compound & method & distance to the nearest Ru atom (at the easiest hop's saddle) [Å] & height above the clean surface's outermost atom (at the easiest hop's saddle) [Å] & Bader charge (at the easiest hop's saddle) [e] & magnitude of its Hirshfeld spin moment (at the easiest hop's saddle) [μB] \\
\hline
Sb monomer on Ru(10$\bar{1}$0) & PBEsol & 2.51 & 1.67 & 0.16 & 0.00 \\